DFT results

formula & case & theory & remark & log10 k in s⁻¹ for the product desorption step at 250 °C & log10 of the reaction probability at 250 °C \\
\hline
methylated a-SiO2 representing SiOCH, with surface densities of 2.8 nm⁻² for Si-CH3 and 1.4 nm⁻² for OH & reaction CH3O3S* + H2 → MeSO3H + H* at a full inhibitor layer of methanesulfonic acid (bound by MeSO3H + OH* → CH3SO3* + H2O; 0.7 per nm²), 1.45 nm² cell, gas at 10 Pa & transition-state theory on r2SCAN+rVV10 & this method missed its lab check on layers' densities and losses; one patch of a glass that a learned potential made; the slab may have a lower form & 12.2 & -20.8 \\
amorphous Si3N4 with 4.3 NH2 and 4.3 NH per nm² & reaction N-H* + HfCl4 → N-HfCl3* + HCl at a full inhibitor layer of benzenethiol (bound by PhSH + NH2* → C6H5S* + NH3; 3.4 per nm²), less one molecule per cell,, 1.16 nm² cell, gas at 10 Pa & transition-state theory on r2SCAN+rVV10 & not checked against measurements; its edge-sharing tetrahedra may be unusually reactive; one patch of a glass that a learned potential made; the slab has a lower form; with estimated vibrations & 11.9 & -7.2 \\